First-principles data

MoPd$_2$Zn (space group P4/mmm); r2SCAN; interband ε$_2$ at 3 eV 20; interband ε$_2$ at 5 eV 8.3